Simulation summary

DFT-r2SCAN run on NaNdGa4S8 (Fddd) finished: Ga–S nearest-neighbor distance = 2.25 Å, Nd–S nearest-neighbor distance = 2.98 Å, Na–S nearest-neighbor distance = 3.05 Å
DFT-r2SCAN run on BEu3O9Re (P63) finished: B–O nearest-neighbor distance = 1.37 Å, Re–O nearest-neighbor distance = 1.84 Å, Eu–O nearest-neighbor distance = 2.36 Å
DFT-r2SCAN run on MoRh3V (C2/c) finished: V–Rh nearest-neighbor distance = 2.61 Å, Mo–Rh nearest-neighbor distance = 2.64 Å, shortest Rh–Rh bond length = 2.70 Å
DFT-r2SCAN run on CuMn4PaS8 (R3m) finished: Cu–S nearest-neighbor distance = 2.30 Å, Mn–S nearest-neighbor distance = 2.36 Å, Pa–S nearest-neighbor distance = 2.64 Å
r2SCAN+U run on Mn7O48P12Sn (P1) finished: P–O nearest-neighbor distance = 1.52 Å, Mn–O nearest-neighbor distance = 1.84 Å, Sn–O nearest-neighbor distance = 2.01 Å
r2SCAN+rVV10 run on BiSc4Te3 (I4/mmm) finished: Sc–Te nearest-neighbor distance = 2.93 Å, Bi–Sc nearest-neighbor distance = 2.95 Å
DFT-r2SCAN run on Ba2LaO6Pu (P21/c) finished: Pu–O nearest-neighbor distance = 2.14 Å, La–O nearest-neighbor distance = 2.39 Å, Ba–O nearest-neighbor distance = 2.68 Å
DFT-r2SCAN run on La3Co2In3 (P-62m) finished: Co–In nearest-neighbor distance = 3.02 Å, La–Co nearest-neighbor distance = 3.06 Å
DFT-r2SCAN run on AlGdZn (P63/mmc) finished: Zn–Al nearest-neighbor distance = 2.59 Å, Gd–Zn nearest-neighbor distance = 3.16 Å
r2SCAN+U run on CuO5RuSr (C2/c) finished: Cu–O nearest-neighbor distance = 1.87 Å, Ru–O nearest-neighbor distance = 1.90 Å, Sr–O nearest-neighbor distance = 2.52 Å
r2SCAN+rVV10 run on technetium(IV) bromide (TcBr4) (P2/c) finished: Tc–Br nearest-neighbor distance = 2.41 Å
DFT-r2SCAN run on BaCm2F8 (C2/m) finished: nearest-neighbour distance d(Cm–F) = 2.33 Å, Ba–F nearest-neighbor distance = 2.70 Å